Calculated properties

antipolar Pbca polymorph of HfO2 containing 6.25% lanthanum in its cation sublattice and 3.12% hydrogen in its anion sublattice, zero stress, one Hf30La2O62H2 special quasirandom structure (SQS); r²SCAN+rVV10; mean Bader charge of La: 2.12 e; mean Bader charge of Hf: 2.72 e; mean Bader charge of O: -1.36 e; mean Bader charge of H: -0.63 e